Calculated properties

HSE06@PBE gives a neutral Te vacancy (next to 3 Bi) in a sheet of GeBiSbTe4 (28-atom cell) a calculated largest Eg near the Fermi energy of 0.649 eV and a calculated energy gap between occupied and unoccupied states of 0.649 eV.

DFT (PBE) predicts that Sc3AlN4 in C2/m (remark: doubtful: the gap is so narrow that the bands may be inverted) has a me* of 0.25 m0.

HSE06@PBE predicts that the (100) surface of CsLiTeO4 in I-4 (12.1 Å film) has an EA of 3.51 eV.

PET-OMat-S+D3(BJ) (machine-learned potential) gives a neutral Ga vacancy in wurtzite GaN in P63mc (36-atom cell, Ga-rich) an E_form of 7.69 eV.

DFT (PBE) predicts that Sr2MnSnO6 in P-3m1 has a single-crystal elastic constant C12 of 34.91 GPa, a single-crystal elastic constant C13 of 16.65 GPa, a single-crystal elastic constant C33 of 230.0 GPa, a single-crystal elastic constant C44 of 4.61 GPa and a Voigt-Reuss-Hill Poisson ratio ν_VRH of 0.340.

DFT (PBE) gives the (100) GaAl4P3As2 surface in Imm2 (slab thickness = 7.9 Å) an ionization energy of 5.52 eV.

LAK predicts that a sheet of FePS3 (remark: doubtful) has a vacuum work function of 5.05 eV.

DFT-LDA predicts that KNaSbNbO6 in F-43m has a mean atomic volume of 12.1 A^3/atom.

MACE-MPA-0 (machine-learned potential) predicts that Cu2OSe in P-4m2 has an isotropic shear modulus μ (Hill approximation) of 9.17 GPa, a Young's modulus (Voigt–Reuss–Hill average) of 26.46 GPa, a single-crystal elastic constant C11 of 100.6 GPa, a single-crystal elastic constant C12 of 49.91 GPa, a single-crystal elastic constant C13 of 64.47 GPa and a single-crystal elastic constant C33 of 147.8 GPa.

DFT (PBEsol) gives a film, in (001) orientation, of NiFe (~9 Å slab cut parallel to {10-10} of the hexagonal parent structure, with Ru occupying the outermost Fe sites) a magnetization M of 1.12 μ_B/atom.

optB88-vdW gives Pb substituting for Sb (site 3 of 4) in a sheet of SnGeSb4Te8 (25% Pb) (remark: doubtful) a vacuum work function of 5.00 eV.

PW91 predicts that a film, in (111) orientation, of Ir (roughly 11 Å in thickness, outermost Ir sites occupied by Pd) has an electronic density of states near the Fermi level (within about 0.2 eV) of 0.990 states/eV per atom.

DFT (PBEsol) predicts that a Ta dopant on a Nb site (Ta(Nb)) in Ca2Nb2O7 in Fd-3m (1 in every 8 substituted) has a lattice parameter along the a axis of 10.41 Å, a mean dopant-site bond length (CN = 6) of 1.973 Å and a ΔV_atom/V_atom of 0.063 %.

r2SCAN meta-GGA predicts that the (11-20) PtSeTe surface in P3m1 (slab thickness = 5.9 Å) (remark: doubtful: it includes the strain energy of another functional's geometry) has an E_surf of 0.79 J/m^2.

HSEsol gives the (11-20) Al2PAs surface in R3m (slab thickness = 15.8 Å) a calculated direct band gap of 2.161 eV.

PET-OMAD-S (machine-learned potential) gives the (0001) Pt2Ga3 surface in P-3m1 (slab thickness = 21.0 Å) an E_surf of 1.13 J/m^2.

PBE+D3(BJ) predicts that a two-dimensional crystal of InS in R3m (2 layers thick) (remark: doubtful: differences from other cells or methods may come from unequal k-meshes, smearings or other settings) has a cleavage energy Ecl of 0.31 J/m^2.

HSE06 hybrid DFT gives a neutral S-on-Se antisite (S(Se)) in Mo2S2SeTe in P3m1 (24-atom host supercell) (remark: doubtful: the step to a band edge, which was taken from another method's bands, may not hold here) a calculated largest Eg near the Fermi energy of 0.737 eV and a calculated energy gap between occupied and unoccupied states of 0.737 eV.

DFT-LDA predicts that the (010) M'-YTaO4 surface in P2/c (slab thickness = 5.5 Å) (remark: doubtful: it includes the strain energy of another functional's geometry) has an E_surf of 0.97 J/m^2.

r2SCAN meta-GGA gives the (110) Al surface in Fm-3m (slab thickness = 9.9 Å) an electronic density of states near the Fermi level (within about 0.2 eV) of 0.476 states/eV per atom.

DFT (PBEsol) predicts that the (010) RbInBr4 surface in P2_1/c (slab thickness = 3.6 Å) has an EA of 3.94 eV.

DFT (PBEsol) gives the (10-10) NaSnSb surface in P6_3mc (slab thickness = 3.7 Å) an E_surf of 0.44 J/m^2.

SevenNet-0 (machine-learned potential) predicts that the (0001) surface of TiTa2 in P-3m1 (8.5 Å film) has an E_surf of 2.66 J/m^2.

r2SCAN+D3(BJ) gives a two-dimensional crystal of Bi2Sb2Se3Te3 in Pm (2 layers thick) (remark: doubtful) an ionization energy of 4.78 eV.